* lead germanide PbGe3 [P-4m2]: r2SCAN+rVV10 density 6.60 g/cm³, energy above competing phases 189 meV/atom, cohesive energy 3.63 eV/atom, states at Fermi level 0.07 per eV per atom